First-principles data

monoclinic LiSrLaFeO6 (Cm) by r2SCAN+U -> formation energy per atom -2.35 eV atom⁻¹
cubic BeCrO4 (F-43m) by r2SCAN+U -> formation energy per atom -2.03 eV atom⁻¹
trigonal ZrBe2C2 (P-3m1) by r2SCAN+rVV10 -> formation energy per atom -0.52 eV atom⁻¹
tetragonal Li6MgSiH4 (I4/mmm) by DFT-r2SCAN -> formation energy per atom -0.34 eV atom⁻¹
rhombohedral In3SbSe3 (R3m) by optB86b-vdW -> formation energy per atom -0.26 eV atom⁻¹
Y2MgMnO6 (P21/c) by DFT-PBE -> formation energy per atom -2.88 eV atom⁻¹
monoclinic RbCu2F7 (P2/c) by DFT-r2SCAN -> formation energy per atom -1.98 eV atom⁻¹
tetragonal Cs2KOsO5F (P4mm) by DFT-r2SCAN -> formation energy per atom -1.80 eV atom⁻¹
orthorhombic W4GeTe (Pmma) by DFT-PBE -> formation energy per atom 0.20 eV atom⁻¹
half-Heusler YPdSb (F-43m) by DFT-PBE -> formation energy per atom -1.13 eV atom⁻¹
tetragonal K2NiF5 (P4/mmm) by r2SCAN+U -> formation energy per atom -2.57 eV atom⁻¹
tetragonal Np2Se3S2 (P42/mcm) by DFT-r2SCAN -> formation energy per atom -1.47 eV atom⁻¹
tetragonal SrCu9Sn4 (I4/mcm) by DFT-r2SCAN -> formation energy per atom -0.15 eV atom⁻¹
Ba6Fe2O9 (Cmmm) by r2SCAN+U -> formation energy per atom -2.59 eV atom⁻¹
monoclinic MnBO3 (P21/c) by r2SCAN+U -> formation energy per atom -2.34 eV atom⁻¹
Ti2CCl2 MXene by rev-vdW-DF2 -> formation energy per atom -1.54 eV atom⁻¹
hexagonal YSF (P63mc) by DFT-r2SCAN -> formation energy per atom -3.32 eV atom⁻¹
hexagonal W2TcBe3 (P63/mmc) by DFT-r2SCAN -> formation energy per atom -0.06 eV atom⁻¹
trigonal FeRuSi (P3m1) by r2SCAN+rVV10 -> formation energy per atom -0.44 eV atom⁻¹
NaFeCoAs2 (Pmmn) by DFT-r2SCAN -> formation energy per atom -0.27 eV atom⁻¹
HfNi2ZnAl4 (I4/mmm) by DFT-r2SCAN -> formation energy per atom -0.53 eV atom⁻¹
RbCrSe2 (R3m) by DFT-r2SCAN -> formation energy per atom -1.09 eV atom⁻¹
BiP8Cl3 (Cm) by r2SCAN+rVV10 -> formation energy per atom -0.31 eV atom⁻¹
Zr2VRe3 (P63/mmc) by DFT-r2SCAN -> formation energy per atom -0.43 eV atom⁻¹
orthorhombic BaAu2O4 (Fmmm) by DFT-r2SCAN -> formation energy per atom -1.12 eV atom⁻¹
orthorhombic AgPb2BiTe4 (Cmmm) by r2SCAN+rVV10 -> formation energy per atom -0.31 eV atom⁻¹
cubic Rb2LiLuF6 (Fm-3m) by DFT-r2SCAN -> formation energy per atom -3.59 eV atom⁻¹
triclinic Lu2BiOF7 (P1) by DFT-HSE06 -> formation energy per atom -3.51 eV atom⁻¹
orthorhombic HgAlCrS4 (Imma) by DFT-r2SCAN -> formation energy per atom -0.92 eV atom⁻¹
trigonal GdRh5H3 (P31m) by DFT-r2SCAN -> formation energy per atom -0.27 eV atom⁻¹
tetragonal SrOs2Si2 (I4/mmm) by DFT-r2SCAN -> formation energy per atom -0.53 eV atom⁻¹
orthorhombic ZrNbB4 (Immm) by DFT-r2SCAN -> formation energy per atom -0.91 eV atom⁻¹